compound	case	method	shortest Sn-Mo distance [Å]	Bader charge of the Sn solute [e]	expansion normal to the boundary, relative to the clean one [Å]
Sn in bcc Mo (at the Σ3 (110) twist GB)	occupying Mo lattice sites, 2.37 solutes per nm²	DFT (r2SCAN)	2.72	-0.26	0.07